cubic HfPdPb (No. 216), constrained to the HfPdSn lattice | DFT-PBEsol | mean nearest-neighbor separation 2.718 Å | average nearest-neighbor distance at the 4-coordinate Pb site 2.718 Å
L12 Pd3Sn (Pm-3m) | DFT-PBEsol | theoretical density 11.59 g/cc | mean nearest-neighbor separation 2.810 Å | cell parameter a 3.974 Å | average nearest-neighbor distance at the 12-coordinate Pd site 2.810 Å [experimental value: a = 3.978 Å (ordered Cu3Au type)]